At the DFT (r2SCAN) level, V_Cu^{0} in orthorhombic IrCuZn6 (space group #25) (32-atom simulation cell) shows a density of states N(E) averaged over approximately EF ± 0.4 eV of 0.296 states/eV per atom.
At the hybrid DFT (HSE06) level, Zn_Ga in tetragonal SrMgPd2Ga (space group #119) (1 of 5 replaced) shows a substitution energy E_sub of 0.35 eV.